Calculated properties

At the r²SCAN level, an extra Ru atom in amorphous Ga2O3 (charge +1, mean over cells' lowest sites) (remark: this method missed its lab check; a learned potential made the glass; an electronic state is unsure) shows a d_min(Ru–X), X = any neighbouring atom of 1.96 Å.
At the r²SCAN level, an extra Ru atom in amorphous Ta2O5 (charge +4, mean over cells' lowest sites) (remark: this method missed its lab check; a learned potential made the glass) shows a d_min(Ru–X), X = any neighbouring atom of 1.89 Å.